Crystal & Space group & Case & Method & Remark & ΔE_f [eV/atom] \\
\hline
Li2Ta2SeTe3 & P3m1, no. 156 & - & LDA & - & -0.68 \\
Ba2Pb4HfO8 & I4/mmm, no. 139 & - & vdW-DF-cx & doubtful: it includes the strain energy of another functional's geometry & -2.12 \\
Co3Pd & P-6m2, no. 187 & ferromagnetic & RPA@PBEsol & doubtful: it includes the strain energy of another functional's geometry & 0.02 \\
NbRuCoPt & Pmmm & - & BEEF-vdW & - & -0.35 \\
NaLiMoO4 & I-4 & - & PBEsol & - & -2.12 \\
NaSbS2 (sodium antimony disulfide) & C2/c, no. 15 & - & PBEsol & - & -0.70 \\
InAl2N2Sb & P3m1 & - & HSE06 & doubtful: it includes the strain energy of another functional's geometry & -0.18 \\
HgGa4As4Se & R3m & - & LDA & doubtful: it includes the strain energy of another functional's geometry & -0.30 \\
HfTi5Si4 & P4/m, no. 83 & - & HSE06 & doubtful: it includes the strain energy of another functional's geometry & -0.81 \\
CGe13Si2 & P3m1, no. 156 & - & PBEsol & - & 0.19 \\
Rb2SrCdP2 & P-4m2, no. 115 & - & r2SCAN & - & -0.69 \\
C2H6Zn & P21/c & - & rVV10 & - & -0.10 \\
BaRu2Ga5 & Immm & - & vdW-DF2 & doubtful: it includes the strain energy of another functional's geometry & -0.22 \\
Ba3GeAlSn2 & Imm2 & - & r2SCAN+D3(BJ)-ATM+SOC & - & -0.70 \\
Ca3PdCu & P2_1/m, no. 11 & - & PET-OMAD-S (machine-learned potential) & - & -0.33 \\
KNaPo & P4/nmm, no. 129 & - & vdW-DF-cx & - & -0.94 \\
C4H9N7 & P2_1/m, no. 11 & - & PBEsol+D3(BJ) & doubtful: it includes the strain energy of another functional's geometry & -0.10 \\
SiSbTe3 & P1, no. 1 & - & rev-vdW-DF2 & - & 0.00 \\
Ba2PtAl & R3m, no. 160 & - & r2SCAN & - & -0.66 \\
SnSiO3 & P2/c & - & HSE06 & doubtful: it includes the strain energy of another functional's geometry & -2.21 \\
CmS2 & P21/m & - & LDA & doubtful: it includes the strain energy of another functional's geometry & -1.79 \\
MgHg3Se4 & R3m & - & OFR2 & - & -0.48 \\
Ni3CuAl6 & P3m1, no. 156 & - & PBEsol & - & -0.53 \\
LaCuCdAs2 & P3m1, no. 156 & - & r2SCAN & - & -0.81 \\